{"compound": "hydroxylated α-cristobalite SiO2(101) (single silanols, 4.9 OH/nm²)", "system": "reaction O-Ta(OEt)4* + H2O → O-Ta(OH)(OEt)3* + EtOH (co-reactant's ligand exchange; following O-H* + Ta(OEt)5 → O-Ta(OEt)4* + EtOH; the grafted Ta is bonded to one O and one OH of the surface), simulation cell of area 1.63 nm²", "method": "transition-state theory on HSE06-D3(BJ)//r2SCAN+rVV10 with a ωB97M-V cluster correction", "remark": "r2SCAN+rVV10 missed its lab check on barriers; the products lie above the transition state", "log10(r/s⁻¹) per free site from the gas at 1 Torr and 400 °C": 4.7, "common logarithm of the rate coefficient in s⁻¹ for reaction from the adsorbed state at T = 100 °C": 8.6, "common logarithm of the rate coefficient in s⁻¹ for reaction from the adsorbed state at T = 200 °C": 9.4, "common logarithm of the rate coefficient in s⁻¹ for reaction from the adsorbed state at T = 300 °C": 9.9, "common logarithm of the rate coefficient in s⁻¹ for reaction from the adsorbed state at T = 400 °C": 10.3}